Formula	Symmetry	Case	Method	Remark	Result
FeTe	P63/mmc	on the lattice of MnTe	GGA-PBE	-	net magnetic moment 0.0 μB/atom
marcasite-type FeP<sub>2</sub>	No. 58	under biaxial strain of +4.5% in the (001) plane	DFT-LDA	-	energy relative to the unstrained cell 76.25 meV/atom; mean in-plane stress, positive in tension 20.58 GPa
trigonal AlN<sub>2</sub>Y	No. 156	-	GGA-PBE	-	static dielectric constant 13
LuSnPBr	R3m	-	rVV10	-	density of states within about 0.2 eV of the Fermi level 0.602 states/eV per atom; mean Fermi velocity 2.389 10⁵ m/s
rhombohedral BaF<sub>4</sub>Hg	No. 166	-	rev-vdW-DF2	doubtful: it includes the strain energy of another functional's geometry	formation energy -2.7 eV/atom
trigonal AlGaN<sub>2</sub>	No. 156	under biaxial strain of +1.2% in the (0001) plane	GGA-PBEsol	-	theoretical smallest direct gap 2.343 eV
tetragonal As<sub>2</sub>VY	No. 123	under biaxial strain of +3% in the (001) plane	GGA-PBEsol	-	volume 21 Å³/atom
trigonal AgBr<sub>2</sub>Rb	No. 164	-	GGA-PBE	-	formation energy -1.1 eV/atom
BaSrHf2O6	P4/mmm	-1.6% biaxial strain in the (110) plane	RPBE	doubtful	hole mass (harmonic mean over directions) 1.281 m_e
TiCrCSi	R3m	-3% uniaxial strain along [0001]	rSCAN	-	density of states within about 0.2 eV of the Fermi level 0.792 states/eV per atom; mean Fermi velocity 2.387 10⁵ m/s
MoCoSi4	R-3m	-	r²SCAN	-	theoretical band gap 0.0 eV
rhombohedral GaInSe<sub>2</sub>	No. 160	-	rev-vdW-DF2	-	volume 27 Å³/atom
tetragonal AlGa<sub>2</sub>P<sub>3</sub>	No. 119	lattice fixed to that of Ga<sub>2</sub>AlAs<sub>3</sub>	GGA-PBEsol	-	bulk modulus 48 GPa
orthorhombic MgSSeZn	No. 25	uniaxially strained by +2% along [001]	PET-OMat-S (machine-learned potential)	-	energy relative to the unstrained cell 1.276 meV/atom; uniaxial stress, positive in tension 0.881 GPa
cubic CaPb<sub>3</sub>	No. 221	-	GGA-PBEsol	doubtful	density of states within about 0.2 eV of the Fermi level 0.368 states/eV per atom; mean Fermi velocity 5.384 10⁵ m/s
hexagonal AgAl	No. 187	uniaxially strained by +0.8% along [0001]	GGA-PBEsol	-	density of states within about 0.2 eV of the Fermi level 0.260 states/eV per atom; mean Fermi velocity 9.828 10⁵ m/s; uniaxial stress, positive in tension 1.137 GPa